Simulation summary

Q: What does rev-vdW-DF2 give for Ir(EtCp)(cod) adsorbed on Ir(211) precovered with 7.7 CO per nm² (1.82 nm² cell, cod: 1,5-cyclooctadiene) (remark: this method missed its lab check on clean surfaces; an adsorbate's ring lies on the surface, and has nearly left its metal; it binds differently on the clean surface)?
A: The coverage-induced change in adsorption energy from the clean surface (positive if weaker) is 2.47 eV.

Task: estimate the rev-vdW-DF2 result for CH2CH2OH on acac-precovered Ru(0001) (2.5 acac/nm²) (1.59 nm² cell, acac: acetylacetonate) (remark: this method missed its lab check on clean surfaces; the clean surface's cell may differ in width).
Answer: coverage-induced change in adsorption energy from the clean surface (positive if weaker) 0.49 eV

Q: What does optB88-vdW//rev-vdW-DF2 give for N adsorbed on the Mo(110) surface with 2.3 preadsorbed EtCp ligands per nm² (slab area 1.75 × 10⁻¹⁴ cm² per cell) (remark: the same calculation in rev-vdW-DF2 missed its lab check on clean surfaces; the clean surface's cell may differ in width)?
A: The coverage-induced change in adsorption energy from the clean surface (positive if weaker) is 0.02 eV.

Q: What does rev-vdW-DF2 give for CH3 on (111)-oriented rhodium with a preadsorbed MeCp density of 1.9 × 10¹⁴ cm⁻² (slab area 1.57 × 10⁻¹⁴ cm² per cell) (remark: this method missed its lab check on clean surfaces; the clean surface's cell may differ in width)?
A: The coverage-induced change in adsorption energy from the clean surface (positive if weaker) is 0.14 eV.